formula & symmetry & method & result \\
\hline
CoIrCuSi & F$\bar{4}$3m & r2SCAN meta-GGA & magnitude of the Co spin magnetic moment with spin-orbit coupling 1.30 μB \\
RbPbMn$_{2}$Br$_{8}$ & P$\bar{3}$ & r2SCAN+U+rVV10 & magnitude of the Mn spin magnetic moment with spin-orbit coupling 4.31 μB; total spin magnetization with SOC 9.02 μB per formula unit \\